Computed values

Q: What does PBEsol ΔSCF on r²SCAN+rVV10 geometries give for a surface O atom (bonded to 2 Hf, and to B of the adsorbate; 1.6 Å below the adsorbate-free surface's top heavy atom) beside intact adsorbed BCl3 on amorphous HfO2 with 6.7 OH groups/nm² (coverage 0.84 per nm²) (remark: its lab check passed, but had no case like this; one small patch, and a learned potential made the glass; a bond of the surface opens)?
A: The O 1s core-level binding energy (CLBE, from the surface's pre-adsorption vacuum level, aligned to one measured peak) is 535.84 eV and the O 1s binding energy shift relative to the substrate peak is 1.32 eV.

Task: estimate the HSE06 ΔSCF on r²SCAN+rVV10 geometries result for a surface O atom (bonded to Si, and to Si of the adsorbate; 0.4 Å below the adsorbate-free surface's top heavy atom) beside the adsorbed product of the step O-H* + SiH2I2 → O-SiH2I* + HI on amorphous SiO2 with 4.1 OH groups/nm² (coverage 0.69 per nm²) (remark: its lab check passed, but had no case like this; one small patch, and a learned potential made the glass; the surface is metastable, as it has a lower form; the product may have lower forms).
Answer: O 1s core-level binding energy (CLBE, from the surface's pre-adsorption vacuum level, aligned to one measured peak) 538.24 eV and O 1s binding energy shift relative to the substrate peak 0.07 eV

Task: estimate the PBEsol ΔSCF on r²SCAN+rVV10 geometries result for a surface O atom (bonded to 4 Mg, and to Hf of the adsorbate; 0.4 Å above the adsorbate-free surface's top heavy atom) beside intact adsorbed Hf(NMe2)4 on clean (100) surface of MgO (coverage 0.71 per nm²) (remark: its lab check passed, but had no case like this).
Answer: O 1s core-level binding energy (CLBE, from the surface's pre-adsorption vacuum level, aligned to one measured peak) 534.20 eV and O 1s binding energy shift relative to the substrate peak 0.16 eV

Task: estimate the PBEsol ΔSCF on r²SCAN+rVV10 geometries result for an O atom (bonded to C, and to Ru of the surface; one of 3 alike) of intact adsorbed W(CO)6 on O-precovered Ru(0001) (0.25 ML, hcp sites, 2×2) (coverage 0.99 per nm²) (remark: its lab check passed, but had no case like this; at best metastable, as a reacted form is lower).
Answer: O 1s BE (vs. E_F, one-point calibration to experiment) 531.31 eV